Calculated properties

| compound | space group | system | functional | remark | result |
|---|---|---|---|---|---|
| tetragonal ScBa3S4Br | I4/mcm, #140 | - | DFT-PBE | - | net magnetization 0.0 Bohr magnetons per atom |
| TaNb2Os4Ir | Pm | - | DFT-r2SCAN | - | net magnetization 0.0 Bohr magnetons per atom |
| monoclinic Rb2GeSe3 | C2/m, #12 | - | DD-RSH-CAM with spin-orbit coupling | - | calculated lowest direct band-to-band transition energy minus band gap in DD-RSH-CAM 0.10 eV |
| rhombohedral CrW8Nb | R3m, #160 | - | DFT-r2SCAN | - | formation energy 0.0 eV atom⁻¹ |
| orthorhombic BeSbF5 | Pnma, #62 | - | r2SCAN+rVV10 | - | calculated density 3.73 g/cm^3; E_compound − E_competing phases 39 meV/atom; E_coh per atom 4.49 eV atom⁻¹ |
| K3OsN3 | C2/m | - | r2SCAN+rVV10 | - | calculated density 4.41 g/cm^3; E_compound − E_competing phases 123 meV/atom; E_coh per atom 3.86 eV atom⁻¹ |
| tetragonal Ti5SiBi2 | I4/mcm, #140 | double counting: fixed, kelvin: 600 | PBEsol+DMFT at 600 K with a fixed double counting, paramagnetic | - | gap in the paramagnetic DMFT spectral function 0.0 eV; m*/m_DFT from DMFT 1.3; DMFT Sommerfeld coefficient per mole of formula units 21.6 mJ/(mol K²); largest screened local moment along one axis from paramagnetic DMFT 0.2 Bohr magnetons; largest unscreened (instantaneous) local moment along one axis within DMFT 1.70 Bohr magnetons |
| Ca3U2O9 | C2/c | - | r2SCAN+rVV10 | - | volume per atom 16 Å3/atom |
| LiTi2S4 | Fd-3m | - | DFT-PBE | - | maximum local moment m_max 0.26 Bohr magnetons; volume magnetization μ_0M 0.06 T; absolute DOS spin polarization at E_F 38 %; energy gain of the FM state over the most stable alternative spin configuration 3 meV per magnetic atom |
| orthorhombic SmNdO3 | Cmc2_1, #36 | - | DFT-HSE06 | 4f levels left out | calculated smallest direct gap 4.48 eV |
| tetragonal CrTl2Br4 | P4/mmm, #123 | - | r2SCAN+U+rVV10 | - | current spin polarization along the optimal direction 0.0 %; largest altermagnetic splitting between spin-up and spin-down bands 0.00 eV; avg. altermagnetic splitting ΔE_avg 0.000 eV |
| cubic cesium hexafluoroantimonate | F-43m, #216 | - | PBE0 | - | net magnetization 0.0 Bohr magnetons per atom |